Calculated properties

[PBE0-D3(BJ)] gas-phase reaction InH2(OH) → InH(OH) + H: reactant In-H distance to the leaving group = 1.715 angstrom, total Wiberg-Mayer bond order to the leaving ligand = 0.90, inverse compliance constant of the breaking bond = 194 N/m, Σq_Bader over the atoms of the leaving ligand, reactant state = -0.34 e, electronic dissociation energy to unrelaxed fragments = 294 kJ/mol
[PBE0-D3(BJ)] gas-phase reaction InH2Cl → InHCl + H: reactant In-H distance to the leaving group = 1.706 angstrom, total Wiberg-Mayer bond order to the leaving ligand = 0.91, inverse compliance constant of the breaking bond = 203 N/m, Σq_Bader over the atoms of the leaving ligand, reactant state = -0.32 e, electronic dissociation energy to unrelaxed fragments = 293 kJ/mol